Computed values

BiLaO9Sc3Y (Cm) was studied in DFT-r2SCAN, where its mean separation ⟨d⟩ between yttrium and its 7 closest neighbors equals 2.351 Å and its mean separation ⟨d⟩ between bismuth and its 7 closest neighbors equals 2.461 Å.